{"compound": "AlGa3O6", "space_group": "#2", "method": "DFT-r2SCAN", "decomposition energy ΔEd (compound minus competing phases) [meV atom⁻¹]": 2, "cohesive energy of the solid [eV per atom]": 5.31}
{"compound": "BNiSb2", "space_group": "#115", "method": "r2SCAN+rVV10", "decomposition energy ΔEd (compound minus competing phases) [meV atom⁻¹]": 104, "cohesive energy of the solid [eV per atom]": 4.25}
{"compound": "CuS2", "space_group": "#10", "method": "r2SCAN+rVV10", "decomposition energy ΔEd (compound minus competing phases) [meV atom⁻¹]": 32, "DOS at the Fermi level [per eV per atom]": 0.42}
{"compound": "BeN2Ti", "space_group": "#115", "method": "r2SCAN+rVV10", "decomposition energy ΔEd (compound minus competing phases) [meV atom⁻¹]": 173}
{"compound": "As2IrMgSe6", "space_group": "#4", "method": "r2SCAN+rVV10", "decomposition energy ΔEd (compound minus competing phases) [meV atom⁻¹]": 81}
{"compound": "Fe21Ga7O40", "space_group": "P1", "method": "r2SCAN+U", "decomposition energy ΔEd (compound minus competing phases) [meV atom⁻¹]": 29}
{"compound": "Cr4P3Sb2", "space_group": "#31", "method": "r2SCAN+rVV10", "decomposition energy ΔEd (compound minus competing phases) [meV atom⁻¹]": 78, "cohesive energy of the solid [eV per atom]": 3.81, "DOS at the Fermi level [per eV per atom]": 0.24}
{"compound": "NaMn2Ge2", "space_group": "I4/mmm", "method": "DFT-r2SCAN", "decomposition energy ΔEd (compound minus competing phases) [meV atom⁻¹]": 26, "DOS at the Fermi level [per eV per atom]": 0.43}
{"compound": "B2Ir11RhSc2Sn2", "space_group": "#99", "method": "DFT-r2SCAN", "decomposition energy ΔEd (compound minus competing phases) [meV atom⁻¹]": 16, "DOS at the Fermi level [per eV per atom]": 0.37}
{"compound": "TiNi5Ge", "space_group": "I4/mmm", "method": "DFT-r2SCAN", "decomposition energy ΔEd (compound minus competing phases) [meV atom⁻¹]": 17}
{"compound": "CuZn2MnInO5", "space_group": "R3m", "method": "r2SCAN+U", "decomposition energy ΔEd (compound minus competing phases) [meV atom⁻¹]": 39}
{"compound": "Ti15CrAl16", "space_group": "P4/mmm", "method": "DFT-r2SCAN", "decomposition energy ΔEd (compound minus competing phases) [meV atom⁻¹]": 13, "DOS at the Fermi level [per eV per atom]": 0.58}
{"compound": "AlMn4Ti5", "space_group": "#83", "method": "DFT-r2SCAN", "decomposition energy ΔEd (compound minus competing phases) [meV atom⁻¹]": 38, "DOS at the Fermi level [per eV per atom]": 0.68}
{"compound": "AlF3", "space_group": "#160", "method": "DFT-r2SCAN", "decomposition energy ΔEd (compound minus competing phases) [meV atom⁻¹]": 245}
{"compound": "As2Se3Y4", "space_group": "#12", "method": "r2SCAN+rVV10", "decomposition energy ΔEd (compound minus competing phases) [meV atom⁻¹]": 4, "DOS at the Fermi level [per eV per atom]": 0.03}
{"compound": "Mo2Se5", "space_group": "P1", "method": "r2SCAN+rVV10", "decomposition energy ΔEd (compound minus competing phases) [meV atom⁻¹]": 14}
{"compound": "LiNOZr", "space_group": "#59", "method": "r2SCAN+rVV10", "decomposition energy ΔEd (compound minus competing phases) [meV atom⁻¹]": 21}
{"compound": "Mo5Na3O24Ru3", "space_group": "#1", "method": "r2SCAN+U", "decomposition energy ΔEd (compound minus competing phases) [meV atom⁻¹]": 76}
{"compound": "CoGaMn", "space_group": "#119", "method": "DFT-r2SCAN", "decomposition energy ΔEd (compound minus competing phases) [meV atom⁻¹]": 308, "DOS at the Fermi level [per eV per atom]": 0.34}
{"compound": "Fe3Al2", "space_group": "I41/amd", "method": "DFT-r2SCAN", "decomposition energy ΔEd (compound minus competing phases) [meV atom⁻¹]": 50, "DOS at the Fermi level [per eV per atom]": 0.43}
{"compound": "Cr3GeSbSiTi3", "space_group": "#174", "method": "DFT-r2SCAN", "decomposition energy ΔEd (compound minus competing phases) [meV atom⁻¹]": 40, "DOS at the Fermi level [per eV per atom]": 0.35}
{"compound": "CGeSn", "space_group": "#147", "method": "DFT-r2SCAN", "decomposition energy ΔEd (compound minus competing phases) [meV atom⁻¹]": 64, "cohesive energy of the solid [eV per atom]": 4.85, "DOS at the Fermi level [per eV per atom]": 0.11}
{"compound": "AlInO5Sr2", "space_group": "#14", "method": "DFT-r2SCAN", "decomposition energy ΔEd (compound minus competing phases) [meV atom⁻¹]": 13, "cohesive energy of the solid [eV per atom]": 5.46}
{"compound": "AlCr2La2N5", "space_group": "#63", "method": "DFT-r2SCAN", "decomposition energy ΔEd (compound minus competing phases) [meV atom⁻¹]": 169}
{"compound": "CsGe2K2NaSi2", "space_group": "#62", "method": "DFT-r2SCAN", "decomposition energy ΔEd (compound minus competing phases) [meV atom⁻¹]": 11}
{"compound": "Cr3Se2Te", "space_group": "#166", "method": "r2SCAN+rVV10", "remark": "with spin-orbit coupling", "decomposition energy ΔEd (compound minus competing phases) [meV atom⁻¹]": 62}
{"compound": "CaSi2Sr4", "space_group": "#12", "method": "DFT-r2SCAN", "decomposition energy ΔEd (compound minus competing phases) [meV atom⁻¹]": 17}
{"compound": "Ca2Cu2Te3", "space_group": "#12", "method": "DFT-r2SCAN", "decomposition energy ΔEd (compound minus competing phases) [meV atom⁻¹]": 26}
{"compound": "BaSr3Pt5", "space_group": "Pbcm", "method": "DFT-r2SCAN", "decomposition energy ΔEd (compound minus competing phases) [meV atom⁻¹]": 10, "cohesive energy of the solid [eV per atom]": 4.89}
{"compound": "SbAs", "space_group": "C2/m", "method": "r2SCAN+rVV10", "decomposition energy ΔEd (compound minus competing phases) [meV atom⁻¹]": 31, "DOS at the Fermi level [per eV per atom]": 0.07}
{"compound": "S5SbScSn", "space_group": "#12", "method": "r2SCAN+rVV10", "decomposition energy ΔEd (compound minus competing phases) [meV atom⁻¹]": 35}
{"compound": "CrWN2", "space_group": "Amm2", "method": "DFT-r2SCAN", "remark": "with spin-orbit coupling", "decomposition energy ΔEd (compound minus competing phases) [meV atom⁻¹]": 51}